Computed values

HSE06 hybrid DFT run on monoclinic HfO2 [P21/c], Zr on Hf's site next to interstitial O, charge +1, spin 1/2, about C1 symmetry, nucleus: Zr with 8 O at 2.10 to 2.29 Å, part of the defect, 2.18 Å from the atom with the most spin (remark: this charge is never the stable one) finished: Voronoi atomic spin population ρ = -0.014 electrons, spin-up minus spin-down s occupation in the atom's PAW sphere = -0.003 electrons, l = 1 component of the spin population in the atom's PAW sphere = -0.001 electrons, d-projected spin magnetization within the atom's PAW sphere = -0.010 electrons
HSE06-D3(BJ)//r2SCAN+rVV10 run on clean AlN(0001)-2×2 with Al adatoms, reaction AlCl3(g) → AlCl2* + Cl* (dissociative adsorption; AlCl2 goes to the Al adatom and Cl to the Al rest atom) at an adatom and the nearest rest atom (bare Al and bare Al), 1.00 nm² cell (remark: r2SCAN+rVV10 missed its lab check on barriers; a barrierless path may exist; a lower path may exist; one fragment hasn't reached its own site; other bonds change too; the saddle may be that of another motion) finished: reverse barrier = 0.87 eV
r2SCAN+rVV10 run on zero-bias MIM junction of FE HfO2(001) (Pca2_1) with Hf(0001) on both sides, 8 cation planes thick, hcp Hf strained to fit the film, abrupt single-domain model, polarization counted from cubic fluorite (remark: this method missed its lab check; the electrode is strained by up to 5.6%; includes any change in the interface's bonding) finished: electron barrier change ΔΦ_n upon polarization switching (away from the electrode minus toward it) = -0.62 eV, screening length λ_eff = -0.045 Å
HISS run on an O vacancy holding one H in amorphous In-Ga-Sn oxide (In:Ga:Sn = 4:1:1), mean over sites, Fermi level at the conduction band minimum, against ½O2 and ½H2 (remark: a learned potential made the glass; not checked against measurements) finished: formation energy in charge state +1 = 3.35 eV
DFT (PBEsol) run on hydroxylated (101) face of α-cristobalite SiO2 with 4.9 OH nm⁻² present as single silanols, band of the bend of OH bonded to Sn (mixed with the Si-O stretch of OH bonded to Si; motion of the slab's own bonds; the higher in wavenumber of 2 such; one mode per cell) at the reacting site before the step Sn-O-H* + HfCl4 → Sn-O-HfCl3* + HCl (earlier: SnCl4 binds at O-H and loses Cl as HCl, then H2O replaces the grafted group's Cl with OH, releasing HCl (three times)), 1.6 nm² cell (remark: such values missed their lab check in r2SCAN+rVV10) finished: vibrational frequency in the harmonic approximation = 977 cm⁻¹
DD-PBE0 on HSE06 geometries run on alpha-Al2O3, Hf_Al-H_i pair, charge -1, spin 1/2, about C1 symmetry, nucleus: O with 4 Al at 1.84 to 1.98 Å, 3.2 Å from the atom with the most spin finished: isotropic hyperfine parameter a for ¹⁷O = -22.9 MHz, ¹⁷O dipolar hyperfine coupling T (A∥ = a_iso + 2T) = -2.00 MHz, oxygen-17 quadrupole coupling constant (QCC) = 2.45 MHz, Voronoi atomic spin population ρ = 0.032 electrons
r2SCAN+rVV10 on r2SCAN geometries run on an extra Y atom in silicon-rich hydrogenated amorphous silicon nitride (SiN:H) with 13% H, charge +1, Fermi level at mid-gap, mean over cells' lowest sites (remark: not checked against measurements; the glass is a bond-switching model) finished: incorporation energy with respect to bulk Y = -1.54 eV, formation energy with μ_Y set to the energy of an isolated Y atom = -5.88 eV
HSE06 hybrid DFT run on N vacancy with added H near the SiO2/GaN(1-100) interface, 0.5 Å into the GaN from interface 1 (remark: one site in one model; the passivant doesn't stay bonded at the defect; its depth differs with its charge) finished: total spin moment in charge state +4 = 0.00 μ_B, d(H–O), shortest bond of the H atom, q = +4 = 1.022 Å, IAO-based partial atomic charge on H at total charge +4 = 0.41 e
rev-vdW-DF2//r2SCAN+rVV10 run on hydroxylated m-ZrO2(001) (7.5 bridging OH/nm²) after adsorption of 7.5 HF/nm², 1.07 nm² cell (remark: a rebuilt layer, which a real surface needn't reach) finished: change in vacuum level on surface modification, aligned to the potential in the slab interior = -0.20 eV
r2SCAN+rVV10 run on amorphous GeSe network, reaction Ge-Se + CH3OH → Ge-OCH3 + H-Se of one molecule with one Ge-Se bond, at one 2.42 Å bond picked as typical, with the attacked Ge bonded to 3 Se and 1 Ge, and the leaving Se to 2 Ge at an angle of 93° to the bond (remark: a learned potential made the glass) finished: ZPE correction to the energy of the reactant complex (relative to the isolated molecule and pristine glass) = 0.06 eV
LC-ωPBE-D3(BJ)/SMD//B3LYP-D4 run on the aqueous cleavage of the Si-C bond of Si(OH)3-CH3 (a cluster model of a low-k organosilicate) by water, 4 further explicit waters, in pure water, direct path with no adduct (remark: this method missed its lab check; the change with temperature is unreliable) finished: per-bond log10 TST rate (rate in s⁻¹) in water alone at T = 80 °C = -20.1, per-bond log10 TST rate (rate in s⁻¹) in water alone at T = 160 °C = -15.9
PBEsol ΔSCF on HSE06 geometries run on Al2O3 on SiO2 (both amorphous), O atom (bonded to 3 Al at 1.75 to 1.82 Å; 3.5 Å from the defect's centre; 3.4 Å into the amorphous Al2O3 from the interface) at an O vacancy with added 2 H (charge +2; 0.4 Å into the amorphous Al2O3 from the interface) in a stack (remark: atoms' shifts narrowly missed their lab check; one small model of the interface; includes a wider rearrangement of the stack) finished: O 1s core-level shift with respect to the mean binding energy in the interior of a-Al2O3 without the defect = 1.80 eV, initial-state O 1s CLS vs. the mean line of the defect-free a-Al2O3 interior = 1.69 eV, ΔBE(O 1s), final-state component, w.r.t. avg. BE inside defect-free a-Al2O3 = 0.11 eV